Simulation summary

1. orthorhombic ZrNb2Sb (space group Cmcm, orthorhombic): r2SCAN meta-GGA avg. Im ε_inter for λ from 800 to 2500 nm 41